| Crystal | Symmetry | Case | Functional | Electron affinity [eV] |
|---|---|---|---|---|
| LaCuO<sub>3</sub> (lanthanum copper oxide) | P2<sub>1</sub>/c, monoclinic | (100)-oriented surface, d<sub>slab</sub> = 12.8 Å | vdW-DF3-opt2 | 3.43 |